DFT results

PBEsol+DMFT gives iron(II) pyroborate (Fe2B2O5) (space group P-1, #2) a long-time d-shell moment in the paramagnet (maximum over sites) of 3.854 Bohr magnetons and an instantaneous d-shell moment (maximum over sites) of 3.875 Bohr magnetons. rev-vdW-DF2 gives elemental rhodium (Rh) (space group R-3m, #166) a N(E) within ~0.2 eV of EF of 1.500 states/eV per atom and a Fermi velocity averaged over the Fermi surface of 4.084 10⁵ m/s. GGA-PBEsol predicts that F substituting for O (site 2 of 2) in NaFeO2 (space group Pc) (1 in 16) has an energy of substitution of -0.18 eV. TASK gives the LaAgOSe (1 0 1) surface (space group P4/nmm, #129) (d_slab = 11.2 Å) a conduction band minimum below the vacuum level of 0.63 eV. r²SCAN gives a Cs_Ba center in Ba4SrB3N6 (space group Im-3m, #229) (1 in every 8 substituted) a N(E) within ~0.4 eV of EF of 0.404 states/eV per atom. r²SCAN gives a neutral He interstitial in Ti3Ni4As4 (space group I-42m) (33-atom cell, from the pure elements) a defect formation energy of 0.92 eV. AM05 predicts that an As_Si center (site 2 of 3) in VNi2Si3 (vanadium nickel silicide) (space group R3m, #160) (1 in every 12 substituted) (remark: doubtful: it includes the strain energy of another functional's geometry) has an energy of substitution of 0.79 eV. HSE predicts that the (100) surface of Au2Ag (space group Cmcm) (10.2 Å film) (remark: doubtful: it includes the strain energy of another functional's geometry) has an E_surf of 0.92 J/m^2.